DFT results

Q: What does DD-PBE0 on HSE06 geometries give for Ge_Ga–V_Ga in beta-gallium oxide (C2/m) (charge 0, spin 1, on the Ga site with 4 O at a mean 1.84 Å and the Ga site with 4 O at a mean 1.84 Å, about C2h symmetry, nucleus: Ga with 6 O at 1.92 to 2.08 Å, 1.98 Å from the atom with the most spin, mean of 4 alike)?
A: The nuclear quadrupole coupling constant (NQCC) of gallium-69 is 11.6 MHz and the net spin within the atom's Voronoi cell is -0.006 electrons.

Q: What does DFT-HSE06 give for the Na_Ga defect in wurtzite gallium nitride (P63mc) (charge +1, spin 3/2, about C3v symmetry, nucleus: Ga with 4 N at 1.92 to 1.96 Å, 1.96 Å from the atom with the most spin, mean of 3 alike)?
A: The nuclear quadrupole coupling constant (NQCC) of gallium-69 is 15.7 MHz, the asymmetry of the EFG tensor is 0.56, the net spin within the atom's Voronoi cell is -0.004 electrons, the site-projected net spin of s character (PAW sphere) is -0.005 electrons, the p-projected spin magnetization within the atom's PAW sphere is -0.009 electrons and the atomic d spin population ρd (PAW sphere) is 0.009 electrons.

Task: estimate the PBEsol on HSE06 geometries result for Al_Zn–V_In in IGZO (P2/m) (Ga and Zn ordered in rows, charge -1, spin 1/2, on the In site with 6 O at a mean 2.19 Å, about Cs symmetry, nucleus: Ga with 5 O at 1.85 to 2.16 Å, 4.63 Å from the atom with the most spin, mean of 2 alike).
Answer: nuclear quadrupole coupling constant (NQCC) of gallium-69 -16.7 MHz and net spin within the atom's Voronoi cell 0.000 electrons